Computed values

formula, symmetry, method, remark, result
hexagonal Hf₃B₂N₂, "P-6m2, #187", DFT (r2SCAN), -, volume 10.9 Å^3/atom
orthorhombic GdCo₂RhB₂, "Cmmm, #65", DFT (r2SCAN), -, formation energy -0.49 eV per atom
trigonal SrSn₂Cl₆, "P3, #143", r2SCAN+rVV10, -, theoretical density 3.91 g/cm3; energy above the lowest-energy combination of other phases 26 meV/atom; cohesive energy per atom 3.62 eV per atom
hexagonal Li₄CaSb₂, "P6₃/mmc, #194", hybrid DFT (HSE06), -, theoretical bandgap 0.96 eV
RbNaBr6, P2/m, "r2SCAN with independent particles and HSE06's gap, where absorption reaches 1 per μm", "by direct transitions alone, 0.15 eV above the indirect gap", absorption onset (α = 1 μm⁻¹) 3.23 eV
LaCoH5, Immm, r2SCAN+rVV10, -, formation energy -0.49 eV per atom
tetragonal K₂LiGaF₆, "P4/mmm, #123", DFT (r2SCAN), -, net magnetization 0.00 μ_B/atom
monoclinic Ge₂TeS, "Cm, #8", rev-vdW-DF2, -, theoretical density 5.24 g/cm3; energy above the lowest-energy combination of other phases 43 meV/atom